DFT results

The ligand transfer F* + B(CH3)3 → CH3* + BF(CH3)2, which hands CH3 to a top Zr atom (originally bonded to 5 F and 3 O) on fluorinated (-111) surface of monoclinic ZrO2 with 18.0 F atoms per nm² (cell area 1.33 nm²) was studied in RPBE//r2SCAN+rVV10 (remark: not checked against measurements; the starting site has a lower form; the surface is metastable, as it has a lower form), where its pre-reaction adsorption energy, negative for a bound state equals 0.28 eV, its E_rxn, isolated reactants to isolated products equals 0.86 eV, its reaction energy from the separated reactants to the adsorbed products, before desorption equals 1.61 eV and its E_des of the gaseous product equals -0.75 eV.
Within DD-PBE0 on HSE06 geometries, Ga replacing Si next to a K interstitial defect in alpha-quartz silica (charge +1, spin 1/2, about C1 symmetry, nucleus: Si with 4 O at 1.59 to 1.69 Å, 1.69 Å from the atom with the most spin) (remark: HSE06, which gave the structure, may spread the hole too far) is found to have a Voronoi atomic spin population ρ of -0.007 electrons.
one W atom filling a single Si vacancy 0.7 Å beneath the Si/Ti-terminated (210) facet of TiSi (axes labelled so that b < c < a) was studied in BEEF-vdW on rescaled rev-vdW-DF2 geometries (remark: the same calculation in rev-vdW-DF2 missed its lab check on pure metals), where its ΔE_sub (W from W(s), Si to Si(s)) equals 3.09 eV and its E_seg (vs. equivalent site 5.0 Å deep, negative when this site is preferred) equals -0.16 eV.
The removal of one surface atom as SrF2(g) on initially bare tetragonal SrTiO3(001), SrO-ended, after adsorbing 2.5 HF per nm² (1.21 nm² cell) was studied in r2SCAN+rVV10 (remark: not checked against measurements; an upper bound), where its ΔE_removal at the most favorable site found, with any ligands drawn from the surface equals 4.78 eV.
Within r2SCAN molecular dynamics, the recoil ejection of HfCl from the surface of rearranged form of bare monoclinic HfO2(001), then modified (added HCl: 5.7 per nm²) (single trajectory, 15.44 eV kick to the whole HfCl group along the outward normal (5 Hf-O and 1 Hf-Cl surface bonds, Hf 2.21 Å below the topmost atom), 1.06 nm² surface cell at 0 K) (remark: may be off, as the trajectory didn't conserve energy well) is found to have an ejection angle from the surface normal as the HfCl2(OH)2 clears the surface of 27 °, a lateral kinetic energy of HfCl2(OH)2 as it clears the surface of 0.24 eV, a ro-vibrational KE of HfCl2(OH)2 upon detachment from the surface of 1.64 eV, a slab kinetic energy as HfCl2(OH)2 clears the surface of 4.76 eV and a largest slab-atom displacement at the moment the ejected HfCl2(OH)2 comes clear of 2.82 angstrom.
Within DFT-r2SCAN, a free-standing 1.75 nm thick (100) film of CoSi [P213] (32 atomic layers, both faces Co/Si-terminated and cut 0.87 Å above the next Co/Si layer, with 5.2 N atoms/nm² adsorbed in an ordered layer on the top face) (remark: this method missed its lab check on elements' work functions; magnetic here, unlike the bulk, perhaps spuriously) is found to have an average work function of the top and bottom surfaces of 4.81 eV.
an O interstitial defect near the Al2O3–Al0.25Ga0.75N(0001) interface (3.8 Å into amorphous Al2O3 from interface 1 (Ga face, (0001), of Al0.25Ga0.75N against Al2O3), bonded to 2 Al + 1 O at charge 0 and to 3 Al at charge -2) was studied in DFT-r2SCAN (remark: one site in one model; a metastable level in HSE06; the same calculation in HSE06 missed its lab check), where its ε(0/-1) − E_VBM, Al0.25Ga0.75N equals 0.90 eV and its ε(-1/-2) − E_VBM, Al0.25Ga0.75N equals 0.91 eV.
Within HSE06 on r2SCAN+rVV10 geometries, (Na, Nb) co-substituted perovskite CaTiO3 (2 Na on Ca sites and 2 Nb on Ti sites per 8 formula units) (quasi-random site occupation (one cell), zero-stress geometry) (remark: not checked against measurements; the perovskite cell's tilts and polarity may come from its cation order) is found to have an energy of formation from the perovskites, 0.75 CaTiO3 + 0.25 NaNbO3 of 30.0 meV per formula unit.
Within transition-state theory on r2SCAN+rVV10, the reaction Si-O + HBr → Si-Br + H-O of one molecule with one Si-O bond in glassy HfSiO4 (attack at Si 4-fold coordinated by O, leaving O 2-fold coordinated by Si with a 130° bond angle, one 1.6 Å bond chosen for low TS and product energies) (remark: not checked against measurements; a learned potential made the glass; other bonds change too; the search is unsure in glasses with a metal; the highest of 2 saddles; includes the molecule's move from another atom, where it may react more easily; the attacked bond doesn't fully break; a higher saddle may lie on the way; no tunnelling or back reaction) is found to have a log₁₀ of the elementary-step rate constant in s⁻¹ once the molecule has reached the bond, at 400 °C of 11.3 and a log₁₀ of the elementary-step rate constant in s⁻¹ once the molecule has reached the bond, at 900 °C of 11.9.
the H3O⁺-assisted cleavage of the Si–N bond of SiF3-NHSiF3 (a Si3N4 model cluster) by HF in water (reactants plus 3 explicit H2O, preformed etchant complex conc. 1 M, associative mechanism) was studied in PBE0-D3(BJ)/SMD//B3LYP-D4 (remark: this method missed its lab check; the change with temperature is unreliable; rough, as its top isn't a saddle; ωB97M-V's Si-N barriers are far below those from measured etch rates), where its per-bond log10 TST rate (rate in s⁻¹) for 1 M preassociated etchant at T = 80 °C equals 6.8.
the first transition state in the aqueous cleavage of the B-O bond of B(OH)F-OSi(OH)3 (a cluster model of borosilicate glass) by H3PO4 with H3O⁺ (3 further explicit waters, etchant at 1 mol/L, its parts already together, associative path; at this point: B-O forms) was studied in B3LYP-D4/C-PCM, where its length of the B–O bond to the leaving group equals 1.375 angstrom, its magnitude of the imaginary vibrational frequency equals 156 cm^-1, its forming B–O bond distance equals 2.059 angstrom and its ∠(forming bond, bond to LG) equals 101 °.
Within HSE06 on r2SCAN geometries, an O atom (bonded to 2 In and 1 Ga; 3.01 Å from the defect) at an O vacancy holding one H (charge +1; as H on metal; the missing O was bonded to 2 In and 1 Ga; nearest metals Ga at 1.9 Å, In at 2.3 Å, In at 2.3 Å, Zn at 3.0 Å and In at 3.7 Å) in a-InGaZnO (In:Ga:Zn = 1:2:1) (remark: such values missed their lab check; a learned potential made the glass) is found to have a C_Q(¹⁷O) of 6.69 MHz.